First-principles data

crystal; symmetry; system; theory; remark; result
L21 Rh2CuSn; -; Mn as a dilute alloying solute; r2SCAN meta-GGA; it replaces Cu; "solution energy referenced to the solute chemical potential at saturation -0.07 eV; solute-induced volume change 2.7 Å³ per solute atom; impurity moment μ_imp 4.0 μ_B"
zircon-type HfSiO4; -; defect pair of the H interstitial and the H interstitial; HSE06 hybrid DFT; -; "total spin moment for q = +2 0 μ_B; total spin moment for q = 0 0 μ_B; total spin moment for q = -2 0 μ_B"
Pu2VCl8; C2/m, #12; -; HSE06 hybrid DFT; -; calculated monolayer band gap 2.14 eV
wurtzstannite Cu2ZnSnS4; -; Fe atom occupying a Sn lattice site, in the growth that favours it most; r²SCAN with HSE06 band edges; -; "E_f(q = 0, EF = E_VBM) 1.06 eV; E_f(q = -1, EF = E_VBM) 1.16 eV; E_f(q = -2, EF = E_VBM) 2.96 eV"
BaSi6ON8; Imm2; O on N's site, site 4c at 0.23 0 0.44; r²SCAN with HSE06 band edges; -; "number of unpaired spins in charge state +1 0.00; number of unpaired spins in charge state 0 1; number of unpaired spins in charge state -1 0.00"
beta-Si3N4; -; defect pair of a N monovacancy and an O atom occupying a N lattice site; r2SCAN meta-GGA; O_N–v_N(-2) has rearranged away from the named sites; (-/2-) charge transition level above the VBM 3.63 eV
InSbO4; P21/c, #14; N atom occupying an O lattice site, site 4e at 0.36 0.71 0.67, in the growth that favours it most; r²SCAN with HSE06 band edges; further charges may be stable; "E_f(q = 0, EF = E_VBM) 3.27 eV; E_f(q = -1, EF = E_VBM) 5.58 eV"
Mg5CdO6 (111); C2/m, #12; outermost layer Mg2O, subsurface O, from the bulk band edges; HSE06 hybrid DFT; -; IP 5.60 eV
Ta5Si0.75Ge2.25; I4/mcm; random alloy; r2SCAN meta-GGA; -; atomic volume 16.3 Å3/atom
Mg2ZnTe3; Cc; F on Te's site, site 4a at 0.38 0.08 0.14; HSE06 hybrid DFT; -; "(+/-) charge transition level above the VBM 1.95 eV; (+/-) charge transition level below the CBM 0.98 eV"
zincite (ZnO); -; S atom occupying an O lattice site; HSE06 hybrid DFT; shallow levels aren't counted; most negative stable charge state 0 e
ZnC2O4; P21/c, #14; N atom occupying an O lattice site, site 4e at 0.2 0.2 0.82; r²SCAN with HSE06 band edges; further charges may be stable; 300 K emission peak width (FWHM) for capture of a CBM electron by the 0 charge state 0.72 eV
SrZnO2 (102); Pnma, #62; outermost layer SrO, subsurface Sr, from the bulk band edges; r2SCAN meta-GGA; -; IP 4.00 eV
Zn0.867Sn0.133O; P63mc; random alloy; r2SCAN meta-GGA; The cell didn't keep the structure that is given, since its atoms moved up to 1.2 Å from their sites, so its values are those of a distorted form; "⟨Zn–O⟩ bond length 2.00 Å; ⟨Sn–O⟩ bond length 2.32 Å"
monoclinic HfO2; P21/c; C on O's site next to Sr on Hf's site; HSE06 hybrid DFT; "C_O–Sr_Hf(+4) may not be converged; shallow levels aren't counted"; most positive stable charge state 4 e
CsTmZnSe3; Cmcm, #63; H interstitial; r²SCAN+rVV10 with HSE06 band edges; 4f levels left out; "(+/-) charge transition level above the VBM 1.69 eV; (+/-) charge transition level below the CBM 1.38 eV"
Ba4Ir3TaO12 (10-14); R-3m, #166; outermost layer a half layer of Ba2O2, subsurface Ir; r2SCAN meta-GGA; -; calculated surface band gap 0.00 eV
ZnBeSe2; P-4m2; (112) surface, ending in Se over ZnBe, from the bulk band edges; r2SCAN meta-GGA; -; IP 5.93 eV
Ni4Pt (101); I4/m, #87; outermost layer Ni, subsurface Ni and Pt; r2SCAN meta-GGA; -; half the trace of the surface stress tensor (tensile positive) 1.0 N/m
Al7BN8; Cm; interstitial As; r²SCAN with HSE06 band edges; -; "(+/0) charge transition level above the VBM 2.83 eV; (+/0) charge transition level below the CBM 2.25 eV; (0/-) charge transition level above the VBM 3.29 eV; (0/-) charge transition level below the CBM 1.80 eV; (-/2-) charge transition level above the VBM 4.40 eV; (-/2-) charge transition level below the CBM 0.69 eV"
GaAl2Sb3; Cc, #9; Ga monovacancy, in the growth that favours it most; r²SCAN+rVV10 with HSE06 band edges; further charges may be stable; formation energy with the Fermi level at midgap 1.80 eV
chalcopyrite CuAlS2; -; Mn atom occupying a Cu lattice site; HSE06 hybrid DFT; -; "(+/0) charge transition level above the VBM 2.66 eV; (+/0) charge transition level below the CBM 0.49 eV"
TaVTe4; P2/m, #10; -; r²SCAN+rVV10; -; atomic volume 27.6 Å3/atom
Al2Ge2O7; C2/c, #15; Co atom occupying an Al lattice site; r²SCAN with HSE06 band edges; -; "ZPL (h⁺ capture at q = -1) 3.59 eV; Franck-Condon shift dFC for capture of a hole by a center of charge -1 0.92 eV; mean phonon energy ħω for hole capture at q = -1 86 meV; lower-bound estimate of the Huang–Rhys parameter S for hole trapping in charge state -1 10.6; classical barrier height Eb for nonradiative h⁺ capture at q = -1 1.95 eV; emission peak energy for radiative hole capture in charge state -1 2.67 eV"